First-principles data

r²SCAN predicts that BaNiH3 [Pm-3m] has a density of 5.87 g/cm^3, an energy relative to competing phases of 98 meV/atom, a cohesive energy E_c of 3.10 eV atom⁻¹ and a Fermi-level density of states of 0.33 per eV per atom.
r2SCAN+rVV10 predicts that K2SbF5 [Cmcm, No. 63] has a density of 3.77 g/cm^3, an energy relative to competing phases of -45 meV/atom and a cohesive energy E_c of 4.00 eV atom⁻¹.
r²SCAN gives tetragonal ZrH2 a density of 5.64 g/cm^3, an energy relative to competing phases of -58 meV/atom and a Fermi-level density of states of 0.17 per eV per atom. Measurements on it find a density of 5.61 g/cm³ (298 K).
r²SCAN gives Tl2PdS2 [Pbam, No. 55] a density of 8.02 g/cm^3, an energy relative to competing phases of 23 meV/atom and a cohesive energy E_c of 3.27 eV atom⁻¹.